Simulation summary

1. Ga4GeSb2Se (#121): HSE06 least vertical distance from the electrons' band to the next, near its edge, in HSE06, up to 5 eV 0.97 eV
2. SrZnO2 (Pnma): HSE06 least vertical distance from the electrons' band to the next, near its edge, in HSE06, up to 5 eV 1.37 eV